First-principles data

Zr8N5 (P-4m2) / LDA / electronic density of states near the Fermi level (within about 0.4 eV) 0.507 states/eV per atom
Tb2CrSi3 (P63/mmc) / PBE / a-axis length 8.271 angstrom / cell length c 7.818 angstrom